Computed values

compound & space group & case & method & E$_f$ [eV per atom] \\
\hline
ordered RhPdCd$_{0.5}$Zn$_{1.5}$ & P4/mmm, tetragonal & - & DFT (r2SCAN) & -0.49 \\
PdScAlTe$_5$ & P3m1, trigonal & no spin & r²SCAN+rVV10 & -0.71 \\
Mn$_3$GaC & Pm-3m, cubic & - & DFT (r2SCAN) & -0.16 \\
CoNiSi$_4$ & R-3m, rhombohedral & - & DFT (r2SCAN) & -0.42 \\
TiV$_4$CrGa$_2$ & P4$_2$/mcm, tetragonal & - & DFT (r2SCAN) & -0.22 \\
Ru2TaIn & Fm-3m & - & DFT (r2SCAN) & -0.43 \\
Ba$_2$MnSi$_2$O$_7$I & P4bm, tetragonal & - & hybrid DFT (HSE06) & -2.68 \\
C5H4 & P1 & - & r²SCAN+rVV10 & -0.09 \\